WReO₆ (space group P4/mmm), +2% uniaxial strain along [001]; AM05; average DOS within approximately ±0.2 eV of the Fermi level: 0.166 states/eV per atom; strain energy per atom: 10.53 meV/atom; axial stress under uniaxial loading (tensile positive): 11.95 GPa